tetragonal Y$_5$CuTe$_4$ (space group I4/m, No. 87) by r2SCAN+rVV10 → σ$_{abs}$/V for a small spherical nanoparticle in water at λ = 400–700 nm 17 μm²/μm³, σ$_{abs}$/V for a small spherical nanoparticle in water at λ = 700–1350 nm 11 μm²/μm³
tetragonal RbSn$_2$Cl$_5$ (space group I4/mcm, No. 140) by r2SCAN+SOC → electronic band gap at the r2SCAN+SOC level 3.17 eV
orthorhombic CuMnHfSe$_4$ (space group Imma, No. 74) by r²SCAN → magnitude of the Mn quadrupole coupling constant 10.6 MHz, highest ν$_{NQR}$(Mn) 3.18 MHz, electric field gradient (EFG) V$_{zz}$ at hafnium nuclei 4.84 ×10²¹ V/m², asymmetry parameter η of the Hf EFG tensor 0.36, magnitude of the Hf quadrupole coupling constant 394 MHz, highest ν$_{NQR}$(Hf) 83.4 MHz
tetragonal CaY$_4$Au$_5$ (space group P4/mmm, No. 123) by r²SCAN → N(E$_F$) including spin-orbit coupling 0.50 per eV per atom
tetragonal Ca$_2$Pt$_3$GaAl$_4$ (space group P$\bar{4}$m2, No. 115) by r²SCAN → unscreened Drude plasma energy 5.23 eV, minimum unscreened ħω_p over polarizations 3.63 eV, lowest plasmon energy 14.37 eV, plasmonic figure of merit −ε′/ε″ at 633 nm 0.73, opaque-surface solar absorptance α$_{sol}$ 30 %, visible light transmittance of a 10 nm film 28 %
Hf3NbAl2C2 (space group P3m1) by r²SCAN → ħω_p 3.48 eV, √⟨v_F²⟩ 4.89 ×10⁵ m/s, ρλ 21.8 ×10⁻¹⁶ Ω m², minimum plasma energy ħω_p 2.50 eV, Drude plasma energy (maximum over directions) 3.88 eV, ρλ along the most favorable axis 18.7 ×10⁻¹⁶ Ω m²
monoclinic TaCl$_4$ (space group C2/m, No. 12) by r2SCAN+rVV10 → B/G 1.77, v$_l$ 2.81 km/s, speed of sound (transverse waves) 1.59 km/s, v$_m$ 1.77 km/s, Θ$_D$ 182 K, minimum phonon thermal conductivity 0.40 W/(m K)
Mg3Rh5 (space group Cmmm) by r²SCAN → elastic stiffness constant C$_{44}$ 31.6 GPa, elastic stiffness constant C$_{55}$ 97.3 GPa, elastic stiffness constant C$_{66}$ 89.0 GPa
monoclinic GdYI$_6$ (space group C2, No. 5) by r2SCAN+rVV10 shifted to the HSE06 gap → n(0) 2.06, ε$_∞$ 4.24, refractive index at 589 nm 2.14, zero-frequency electronic birefringence Δn(0) 0.032, Δn at 589 nm 0.042, Abbe no. 17
monoclinic WGeAs (space group C2/m, No. 12) by r²SCAN → electric field gradient (EFG) V$_{zz}$ at tungsten nuclei -19.0 ×10²¹ V/m², asymmetry parameter η of the W EFG tensor 0.37, electric field gradient (EFG) V$_{zz}$ at germanium nuclei -6.79 ×10²¹ V/m², asymmetry parameter η of the Ge EFG tensor 0.75, magnitude of the Ge quadrupole coupling constant 32.2 MHz, highest ν$_{NQR}$(Ge) 5.11 MHz
Zr5AuZn4 (space group P4/mmm) by r²SCAN → ρ × λ (worst axis) 70.9 ×10⁻¹⁶ Ω m²
CmB4O8 (space group C2/c) by HSE → calculated E$_g$ (one spin channel) 6.58 eV